First-principles data

Within hybrid DFT (HSE06), Ge$_{11}$Si$_{6}$ (Imm2) is found to have a magnetization M of 0.00 μB per atom.

Ag(S8)2(AsF6) (C2/c) was studied in r2SCAN+rVV10, where its magnetization M equals 0.00 μB per atom.

Within DFT (r2SCAN), Ca3InTe4 (P4/nmm) is found to have a magnetization M of 0.00 μB per atom.

Within DFT (r2SCAN), CaTi$_{2}$O$_{5}$ (Pnma) is found to have a magnetization M of 0.00 μB per atom.

Within r2SCANh, Ti$_{15}$Sn$_{4}$MoO$_{40}$ (P1) is found to have a magnetization M of 0.00 μB per atom.

Sc$_{6}$V$_{7}$W$_{2}$N$_{5}$ (P4/nmm) was studied in DFT (r2SCAN), where its magnetization M equals 0.00 μB per atom.

Within DFT (r2SCAN), TiCuSi (I4/mmm) is found to have a magnetization M of 0.00 μB per atom.

Within OFR2, Fe5As4 (I4/m) is found to have a magnetization M of 0.00 μB per atom.